Task: estimate the LDA result for SrTa₂O₆ (P-31m) (remark: doubtful: it includes the strain energy of another functional's geometry).
Answer: ΔE (vs. P4/mmm phase) 37.04 meV/atom